Computed values

r2SCAN run on cubic Pt6CuSb (Fm-3m), In-on-Sb substitution (InSb), 1 in every 4 substituted (remark: doubtful) finished: substitution energy = -0.95 eV
r2SCAN run on B11 TiAu, Fe-on-Ti substitution (FeTi), 1 in every 16 substituted finished: substitution energy = 1.51 eV
r2SCAN+D3(BJ) run on Ag2HgSnSe4 (Pmn21), In substituting for Ag, 1 in 8 (remark: doubtful) finished: substitution energy = -0.08 eV
r2SCAN run on tetragonal nickel aluminum oxide (I4_1/amd), Ag-on-Ni substitution (AgNi), 1 in every 4 substituted (remark: doubtful: it includes the strain energy of another functional's geometry) finished: substitution energy = 1.78 eV
PET-OMat-S (machine-learned potential) run on monoclinic Hf2TiInC (P2/m), Sc-on-Hf substitution (ScHf), 1 in every 12 substituted finished: substitution energy = -0.35 eV
r2SCAN run on CuAu-ordered copper indium disulfide (P-4m2), Hf-on-In substitution (HfIn), 1 in every 8 substituted finished: substitution energy = -0.96 eV
r2SCAN run on monoclinic YScAl2N4 (P2/m), Mg-on-Sc substitution (MgSc), 1 in every 4 substituted finished: substitution energy = 3.08 eV
r2SCAN run on trigonal TaMoCN (P-3m1), B-on-C substitution (BC), 1 in every 8 substituted finished: substitution energy = 0.54 eV
LDA run on tetragonal Mg3RhAg2 (P4/mmm), Mn-on-Mg substitution (MnMg) (13-fold site), 1 in every 12 substituted (remark: doubtful: it includes the strain energy of another functional's geometry) finished: substitution energy = 1.39 eV
LDA run on orthorhombic WMoRuNi (Pmm2), Fe-on-Mo substitution (FeMo), 1 in every 8 substituted (remark: doubtful: it includes the strain energy of another functional's geometry) finished: substitution energy = 0.07 eV
PBEsol run on rhombohedral MgMnC2O6 (R-3), Fe-on-Mn substitution (FeMn), 1 in every 4 substituted finished: substitution energy = 1.29 eV
LDA run on monoclinic Ge11Si (C2), In-on-Si substitution (InSi), 1 in every 4 substituted (remark: doubtful: it includes the strain energy of another functional's geometry) finished: substitution energy = 0.60 eV
r2SCAN+rVV10+SOC run on monoclinic Sb2AsS2 (C2/m), Ta-on-Sb substitution (TaSb) (5-fold site), 1 in every 12 substituted finished: substitution energy = -0.67 eV
HSE06 run on tetragonal SiGe (P-4m2), As-on-Ge substitution (AsGe) (next to 4 Si), 1 in every 32 substituted (remark: doubtful: it includes the strain energy of another functional's geometry) finished: substitution energy = 0.53 eV
r2SCAN+D3(BJ) run on Sn5S8Se2 (P-3m1), Cl substituting for S (site 3 of 4), 1 in 24 (remark: doubtful) finished: substitution energy = -0.04 eV
optB86b-vdW run on hexagonal La2PtPdP2 (P-6m2), As-on-P substitution (AsP) (next to 3 Pd), 1 in every 8 substituted (remark: doubtful: it includes the strain energy of another functional's geometry) finished: substitution energy = 0.27 eV